Computed values

- WIr5Al4(110) surface (space group P4/mmm), slab thickness = 8.2 Å: MACE-MPA-0 (machine-learned potential) specific surface energy 2.18 J m⁻²
- MgLa2MnO6 (space group R-3), (11-20) surface, 11.0 Å film: HSE specific surface energy 1.19 J m⁻²